DFT results

We ran LAK + Boltzmann transport with a constant relaxation time on SrAu5 (P6/mmm, #191) (r2SCAN structure) (remark: the same calculation in r2SCAN missed its lab check on Hall coefficients for a constant mean free path) and found that its ordinary Hall coefficient R_0 at 295 K in a weak field parallel to a (negative for electron-like carriers) is -0.093 ×10⁻¹⁰ m³/C, its ordinary weak-field Hall coefficient at 295 K with the field along the c axis (negative for electron-like carriers) is -1.47 ×10⁻¹⁰ m³/C and its low-field ordinary Hall constant at 295 K, averaged over field directions (positive if hole-like) is -0.552 ×10⁻¹⁰ m³/C.
When LaOsSi3 (I4mm, #107) (r2SCAN structure) is calculated with r²SCAN + Boltzmann transport with a constant relaxation time (remark: this method missed its lab check on Hall coefficients for a constant mean free path), the ordinary Hall coefficient R_0 at 295 K in a weak field parallel to a (negative for electron-like carriers) is 2.37 ×10⁻¹⁰ m³/C, the ordinary weak-field Hall coefficient at 295 K with the field along the c axis (negative for electron-like carriers) is 2.65 ×10⁻¹⁰ m³/C and the low-field ordinary Hall constant at 295 K, averaged over field directions (positive if hole-like) is 2.46 ×10⁻¹⁰ m³/C.
When NiBe (Pm-3m, #221) (r2SCAN structure) is calculated with HSE06 + Boltzmann transport with a constant mean free path (remark: the same calculation in r2SCAN missed its lab check; the lattice has imaginary phonons at 295 K in one or more functionals; the mean Hall coefficient's sign depends on the scattering that is assumed), the ordinary Hall effect (OHE) coefficient at 295 K (weak field, negative for electrons) is -1.05 ×10⁻¹⁰ m³/C.
We ran HSE06 + Boltzmann transport with a constant relaxation time on LaPd2Sb2 (P4/nmm) (r2SCAN structure) (remark: the same calculation in r2SCAN missed its lab check on Hall coefficients for a constant mean free path) and found that its ordinary Hall coefficient R_0 at 295 K in a weak field parallel to a (negative for electron-like carriers) is 6.31 ×10⁻¹⁰ m³/C, its ordinary weak-field Hall coefficient at 295 K with the field along the c axis (negative for electron-like carriers) is -1.61 ×10⁻¹⁰ m³/C and its low-field ordinary Hall constant at 295 K, averaged over field directions (positive if hole-like) is 3.67 ×10⁻¹⁰ m³/C.
When La5Ni6In11 (Cmmm, #65) (r2SCAN structure, axes c < a < b) is calculated with r²SCAN + Boltzmann transport with a constant relaxation time (remark: this method missed its lab check on Hall coefficients for a constant mean free path; so anisotropic that a polycrystal's value can lie far from the mean), the ordinary Hall coefficient R_0 at 295 K in a weak field parallel to a (negative for electron-like carriers) is -1.04 ×10⁻¹⁰ m³/C, the ordinary Hall coefficient R_0 at 295 K in a weak field parallel to b (negative for electron-like carriers) is 16.0 ×10⁻¹⁰ m³/C, the ordinary weak-field Hall coefficient at 295 K with the field along the c axis (negative for electron-like carriers) is -1.74 ×10⁻¹⁰ m³/C and the low-field ordinary Hall constant at 295 K, averaged over field directions (positive if hole-like) is 4.40 ×10⁻¹⁰ m³/C.
When Heusler MgNi2In (r2SCAN structure) is calculated with HSE06 + Boltzmann transport with a constant relaxation time (remark: the same calculation in r2SCAN missed its lab check on Hall coefficients for a constant mean free path; the mean Hall coefficient's sign depends on the scattering that is assumed), the ordinary Hall effect (OHE) coefficient at 295 K (weak field, negative for electrons) is 0.223 ×10⁻¹⁰ m³/C.
We ran LAK + Boltzmann transport with a constant mean free path on Ba2PdP3 (P21/c, #14) (r2SCAN structure, axes a < b < c) (remark: the same calculation in r2SCAN missed its lab check; without dispersion, so weakly bound layers or chains may lie too far apart; a component's sign depends on the scattering that is assumed; so anisotropic that a polycrystal's value can lie far from the mean) and found that its low-field ordinary Hall constant at 295 K, averaged over field directions (positive if hole-like) is 1.61 ×10⁻¹⁰ m³/C.
When Zr5ZnSn3 (P63/mcm, #193) (r2SCAN structure) is calculated with HSE06 + Boltzmann transport with a constant relaxation time (remark: the same calculation in r2SCAN missed its lab check on Hall coefficients for a constant mean free path; so anisotropic that a polycrystal's value can lie far from the mean), the ordinary Hall coefficient R_0 at 295 K in a weak field parallel to a (negative for electron-like carriers) is -2.49 ×10⁻¹⁰ m³/C, the ordinary weak-field Hall coefficient at 295 K with the field along the c axis (negative for electron-like carriers) is 10.1 ×10⁻¹⁰ m³/C and the low-field ordinary Hall constant at 295 K, averaged over field directions (positive if hole-like) is 1.71 ×10⁻¹⁰ m³/C.
We ran LAK + Boltzmann transport with a constant mean free path on Lu2Au (Pnma, #62) (r2SCAN structure, axes b < a < c) (remark: the same calculation in r2SCAN missed its lab check; the mean Hall coefficient's sign depends on the scattering that is assumed) and found that its ordinary Hall coefficient R_0 at 295 K in a weak field parallel to a (negative for electron-like carriers) is 8.23 ×10⁻¹⁰ m³/C, its ordinary Hall coefficient R_0 at 295 K in a weak field parallel to b (negative for electron-like carriers) is -20.1 ×10⁻¹⁰ m³/C, its ordinary weak-field Hall coefficient at 295 K with the field along the c axis (negative for electron-like carriers) is 8.29 ×10⁻¹⁰ m³/C and its low-field ordinary Hall constant at 295 K, averaged over field directions (positive if hole-like) is -1.20 ×10⁻¹⁰ m³/C.
We ran r²SCAN + SOC + Boltzmann transport with a constant relaxation time on CaNi2Ge2 (I4/mmm) (r2SCAN structure) (remark: the same calculation in r2SCAN missed its lab check on Hall coefficients for a constant mean free path) and found that its ordinary Hall coefficient R_0 at 295 K in a weak field parallel to a (negative for electron-like carriers) is 1.38 ×10⁻¹⁰ m³/C, its ordinary weak-field Hall coefficient at 295 K with the field along the c axis (negative for electron-like carriers) is 0.470 ×10⁻¹⁰ m³/C and its low-field ordinary Hall constant at 295 K, averaged over field directions (positive if hole-like) is 1.08 ×10⁻¹⁰ m³/C.
We ran PBEsol + Boltzmann transport with a constant mean free path on filled skutterudite BaOs4Sb12 (r2SCAN structure) (remark: the same calculation in r2SCAN missed its lab check) and found that its ordinary Hall effect (OHE) coefficient at 295 K (weak field, negative for electrons) is 4.93 ×10⁻¹⁰ m³/C.
We ran LAK + Boltzmann transport with a constant mean free path on damiaoite (PtIn2) (r2SCAN structure) (remark: the same calculation in r2SCAN missed its lab check) and found that its ordinary Hall effect (OHE) coefficient at 295 K (weak field, negative for electrons) is 0.653 ×10⁻¹⁰ m³/C.
We ran LAK + Boltzmann transport with a constant relaxation time on Hf2CuGe4 (Cmcm, #63) (r2SCAN structure, axes c < a < b) (remark: the same calculation in r2SCAN missed its lab check on Hall coefficients for a constant mean free path; a component's sign depends on the scattering that is assumed; so anisotropic that a polycrystal's value can lie far from the mean) and found that its ordinary Hall coefficient R_0 at 295 K in a weak field parallel to a (negative for electron-like carriers) is 9.97 ×10⁻¹⁰ m³/C, its ordinary Hall coefficient R_0 at 295 K in a weak field parallel to b (negative for electron-like carriers) is -0.817 ×10⁻¹⁰ m³/C, its ordinary weak-field Hall coefficient at 295 K with the field along the c axis (negative for electron-like carriers) is 8.38 ×10⁻¹⁰ m³/C and its low-field ordinary Hall constant at 295 K, averaged over field directions (positive if hole-like) is 5.84 ×10⁻¹⁰ m³/C.
We ran PBEsol + Boltzmann transport with a constant mean free path on SrIrIn4 (Pmma) (r2SCAN structure, axes b < c < a) (remark: the same calculation in r2SCAN missed its lab check) and found that its ordinary Hall coefficient R_0 at 295 K in a weak field parallel to a (negative for electron-like carriers) is 8.57 ×10⁻¹⁰ m³/C, its ordinary Hall coefficient R_0 at 295 K in a weak field parallel to b (negative for electron-like carriers) is 8.24 ×10⁻¹⁰ m³/C, its ordinary weak-field Hall coefficient at 295 K with the field along the c axis (negative for electron-like carriers) is 9.54 ×10⁻¹⁰ m³/C and its low-field ordinary Hall constant at 295 K, averaged over field directions (positive if hole-like) is 8.79 ×10⁻¹⁰ m³/C.
We ran r²SCAN + SOC + Boltzmann transport with a constant relaxation time on rock salt HfN (r2SCAN structure) (remark: the same calculation in r2SCAN missed its lab check on Hall coefficients for a constant mean free path) and found that its ordinary Hall effect (OHE) coefficient at 295 K (weak field, negative for electrons) is -1.20 ×10⁻¹⁰ m³/C.
When antiperovskite Sc3InN (r2SCAN structure) is calculated with LAK + Boltzmann transport with a constant mean free path (remark: the same calculation in r2SCAN missed its lab check), the ordinary Hall effect (OHE) coefficient at 295 K (weak field, negative for electrons) is -4.06 ×10⁻¹⁰ m³/C.
We ran LAK + Boltzmann transport with a constant mean free path on NaPd3Si2 (Imm2, #44) (r2SCAN structure, axes c < a < b) (remark: the same calculation in r2SCAN missed its lab check) and found that its ordinary Hall coefficient R_0 at 295 K in a weak field parallel to a (negative for electron-like carriers) is 2.89 ×10⁻¹⁰ m³/C, its ordinary Hall coefficient R_0 at 295 K in a weak field parallel to b (negative for electron-like carriers) is -13.0 ×10⁻¹⁰ m³/C, its ordinary weak-field Hall coefficient at 295 K with the field along the c axis (negative for electron-like carriers) is -7.15 ×10⁻¹⁰ m³/C and its low-field ordinary Hall constant at 295 K, averaged over field directions (positive if hole-like) is -5.74 ×10⁻¹⁰ m³/C.
When NaSnS2 (R-3m, #166) (r2SCAN structure) is calculated with r²SCAN + SOC + Boltzmann transport with a constant mean free path (remark: the same calculation in r2SCAN missed its lab check; the lattice has imaginary phonons at 295 K in one or more functionals; a component's sign depends on the scattering that is assumed; so anisotropic that a polycrystal's value can lie far from the mean), the ordinary Hall coefficient R_0 at 295 K in a weak field parallel to a (negative for electron-like carriers) is 0.453 ×10⁻¹⁰ m³/C, the ordinary weak-field Hall coefficient at 295 K with the field along the c axis (negative for electron-like carriers) is -3.88 ×10⁻¹⁰ m³/C and the low-field ordinary Hall constant at 295 K, averaged over field directions (positive if hole-like) is -0.991 ×10⁻¹⁰ m³/C.
When ScAu (Pm-3m, #221) is calculated with RPBE + Boltzmann transport with electron-phonon scattering (remark: the same calculation in r2SCAN missed its lab check on Hall coefficients for a constant mean free path; the lattice has imaginary phonons at 295 K in one or more functionals), the ordinary Hall effect (OHE) coefficient at 295 K (weak field, negative for electrons) is 0.761 ×10⁻¹⁰ m³/C and the 295 K carrier Hall mobility (phonon scattering only) is 2.2 cm²/(V s).
We ran HSE06 + Boltzmann transport with a constant relaxation time on LuIr3B2 (P6/mmm, #191) (r2SCAN structure) (remark: the same calculation in r2SCAN missed its lab check on Hall coefficients for a constant mean free path; the mean Hall coefficient's sign depends on the scattering that is assumed; so anisotropic that a polycrystal's value can lie far from the mean) and found that its ordinary Hall coefficient R_0 at 295 K in a weak field parallel to a (negative for electron-like carriers) is 4.66 ×10⁻¹⁰ m³/C, its ordinary weak-field Hall coefficient at 295 K with the field along the c axis (negative for electron-like carriers) is -0.823 ×10⁻¹⁰ m³/C and its low-field ordinary Hall constant at 295 K, averaged over field directions (positive if hole-like) is 2.83 ×10⁻¹⁰ m³/C.
When Y3Ru (Pnma) (r2SCAN structure, axes c < a < b) is calculated with PBEsol + Boltzmann transport with a constant mean free path (remark: the same calculation in r2SCAN missed its lab check), the ordinary Hall coefficient R_0 at 295 K in a weak field parallel to a (negative for electron-like carriers) is -4.35 ×10⁻¹⁰ m³/C, the ordinary Hall coefficient R_0 at 295 K in a weak field parallel to b (negative for electron-like carriers) is -8.20 ×10⁻¹⁰ m³/C, the ordinary weak-field Hall coefficient at 295 K with the field along the c axis (negative for electron-like carriers) is 2.94 ×10⁻¹⁰ m³/C and the low-field ordinary Hall constant at 295 K, averaged over field directions (positive if hole-like) is -3.20 ×10⁻¹⁰ m³/C.
When KSn2 (P63/mmc, #194) (r2SCAN structure) is calculated with PBEsol + Boltzmann transport with a constant relaxation time (remark: the same calculation in r2SCAN missed its lab check on Hall coefficients for a constant mean free path), the ordinary Hall coefficient R_0 at 295 K in a weak field parallel to a (negative for electron-like carriers) is 0.568 ×10⁻¹⁰ m³/C, the ordinary weak-field Hall coefficient at 295 K with the field along the c axis (negative for electron-like carriers) is -4.14 ×10⁻¹⁰ m³/C and the low-field ordinary Hall constant at 295 K, averaged over field directions (positive if hole-like) is -1.00 ×10⁻¹⁰ m³/C.
We ran HSE06 + Boltzmann transport with a constant relaxation time on WAlB (Cmcm, #63) (r2SCAN structure, axes c < a < b) (remark: the same calculation in r2SCAN missed its lab check on Hall coefficients for a constant mean free path; a component's sign depends on the scattering that is assumed; so anisotropic that a polycrystal's value can lie far from the mean) and found that its ordinary Hall coefficient R_0 at 295 K in a weak field parallel to a (negative for electron-like carriers) is -13.0 ×10⁻¹⁰ m³/C, its ordinary Hall coefficient R_0 at 295 K in a weak field parallel to b (negative for electron-like carriers) is -1.79 ×10⁻¹⁰ m³/C, its ordinary weak-field Hall coefficient at 295 K with the field along the c axis (negative for electron-like carriers) is -6.69 ×10⁻¹⁰ m³/C and its low-field ordinary Hall constant at 295 K, averaged over field directions (positive if hole-like) is -7.17 ×10⁻¹⁰ m³/C.
We ran r²SCAN + Boltzmann transport with a constant relaxation time on Sc3P (Pnma, #62) (r2SCAN structure, axes c < a < b) (remark: this method missed its lab check on Hall coefficients for a constant mean free path; the mean Hall coefficient's sign depends on the scattering that is assumed) and found that its ordinary Hall coefficient R_0 at 295 K in a weak field parallel to a (negative for electron-like carriers) is 9.09 ×10⁻¹⁰ m³/C, its ordinary Hall coefficient R_0 at 295 K in a weak field parallel to b (negative for electron-like carriers) is -7.04 ×10⁻¹⁰ m³/C, its ordinary weak-field Hall coefficient at 295 K with the field along the c axis (negative for electron-like carriers) is 32.5 ×10⁻¹⁰ m³/C and its low-field ordinary Hall constant at 295 K, averaged over field directions (positive if hole-like) is 11.5 ×10⁻¹⁰ m³/C.